DFT results

Q: What does HSE06 give for Sn on In's site with added H near the interface of amorphous HfO2 on amorphous In3GaZn2O8 (1.5 Å into the amorphous In3GaZn2O8 from interface 1) (remark: one site in one model; a metastable level; this method missed its lab check)?
A: The transition level above valence band of amorphous In3GaZn2O8 (+1/0) is 2.25 eV.